With r²SCAN, we obtain for RbBaHgBi [F-43m] (on the lattice of KBaHgBi) a mean distance to the nearest neighbour of 3.641 Å and a mean distance from the Rb site to its 8 nearest neighbours of 3.641 Å.
Calculations on delafossite LaCuO2 [R-3m] (+2.4% biaxial strain in the (0001) plane, other dimensions held) with HSE yield a mean distance to the nearest neighbour of 1.987 Å, a shortest distance from La to its first shell of neighbours of 2.486 Å and a longest distance from La to its first shell of neighbours of 2.486 Å.
With r²SCAN, we obtain for hexagonal MoP (+1.5% biaxial strain in the (0001) plane, other dimensions held) a mean distance to the nearest neighbour of 2.475 Å, a shortest distance from P to its first shell of neighbours of 2.475 Å and a longest distance from P to its first shell of neighbours of 2.475 Å.
Calculations on Ni1 Pd4 [Immm, #71] (on the lattice of Rh4Ni) with r²SCAN yield a mean distance to the nearest neighbour of 2.581 Å and a mean distance from the Pd site to its 12 nearest neighbours of 2.655 Å.
With r²SCAN, we obtain for BaGeAs2O8 [C2/m] (remark: doubtful: two programs disagree under PBEsol) a mean distance to the nearest neighbour of 1.787 Å.
With r²SCAN, we obtain for Ag1 In1 S1 Se1 [R-3m, #166] (on the lattice of YAgSSe) a mean distance to the nearest neighbour of 2.659 Å and a mean distance from the In site to its 7 nearest neighbours of 2.888 Å.
With r²SCAN, we obtain for As1 Bi4 Ga3 In2 [R3m, #160] (on the lattice of In2Al3AsBi4) a mean distance to the nearest neighbour of 2.729 Å and a mean distance from the Ga site to its 4 nearest neighbours of 2.733 Å.
Calculations on Al1 As4 B1 Ga2 [I-42m, #121] (on the lattice of Ga2AlBP4) with r²SCAN yield a mean distance to the nearest neighbour of 2.152 Å and a mean distance from the As site to its first shell of neighbours of 2.033 Å.
With r²SCAN, we obtain for Cr3Al [Pm-3n] (on the lattice of Cr3Si) a mean distance to the nearest neighbour of 2.306 Å and a mean distance from the Al site to its 12 nearest neighbours of 2.504 Å.
Calculations on ordered In0.5Ga0.5AlO3 [R-3, #148] (+1% uniaxial strain along [0001], other dimensions held) with r²SCAN yield a mean distance to the nearest neighbour of 1.905 Å, a shortest distance from Al to its first shell of neighbours of 1.861 Å and a longest distance from Al to its first shell of neighbours of 2.034 Å.
Calculations on TaHf2AlB8 [P6/mmm] (on the lattice of TaNb2AlB8) with r²SCAN yield a mean distance to the nearest neighbour of 1.981 Å and a mean distance from the Hf site to its 12 nearest neighbours of 2.486 Å.
With r²SCAN, we obtain for Lu2 Sb1 Te1 [R3m, #160] (on the lattice of Y2SbTe) a mean distance to the nearest neighbour of 3.057 Å and a mean distance from the Lu site to its 6 nearest neighbours of 3.115 Å.